A sheet of BiAsSe2Te was studied in DFT-PBEsol (remark: doubtful), where its ionization energy equals 5.69 eV.
A sheet of BiSb3Se4Te2 (under an in-plane biaxial strain of +1.6%) was studied in DFT-PBEsol, where its ionization energy equals 5.71 eV.
Within DFT-HSE06, a sheet of SnTiTeSSe2 (under an in-plane biaxial strain of +2%) (remark: doubtful: the step to a band edge, which was taken from another method's bands, may not hold here) is found to have an ionization energy of 6.06 eV.
Within DFT-r2SCAN, a sheet of GeP (germanium phosphide) is found to have an ionization energy of 5.91 eV.
Within DFT-r2SCAN, a sheet of Sb2SeTe2 (under an in-plane biaxial strain of +2.4%) is found to have an ionization energy of 5.29 eV.
Within DFT-r2SCAN, a sheet of NiCl2 (-1.2% biaxial strain in its plane) is found to have an ionization energy of 7.22 eV.
Within DFT-r2SCAN, a sheet of Sb2AsPS8 is found to have an ionization energy of 5.84 eV.
Within DFT-PBEsol, a sheet of MoTe2 (molybdenum ditelluride) is found to have an ionization energy of 4.94 eV.